Computed values

## TiHf₅NbC₇ [Cm], neutral C vacancy (site 5 of 7), 42-atom cell, from the pure elements
r²SCAN results
defect formation enthalpy ΔH_f: 1.49 eV